First-principles data

When GaP (P-6m2) is calculated with GFN1-xTB (tight binding), the bulk modulus is 74 GPa. Measurements on GaP (zincblende, F-43m) find a bulk modulus of 88 GPa.
We ran LDA on HfSSe (P3m1) and found that its bulk modulus is 40 GPa.
When GaAlP2 (P-4m2, #115) is calculated with PET-OMAD-S (machine-learned potential), the bulk modulus is 81 GPa.
When Mg2TiSiO6 (Cm, #8) is calculated with rigid-ion Morse (force field), the bulk modulus is 123 GPa.